Computed values

We ran PW6B95-D3(BJ)//ωB97X-D3(BJ) on the product adduct Sc(N(CH3)2)2Br···HN(CH3)2 of the gas-phase protolysis of Sc(N(CH3)2)3 by HBr (spin singlet) (remark: not checked against measurements) and found that its enthalpy at 298 K relative to the separated reactants is -264.2 kJ/mol.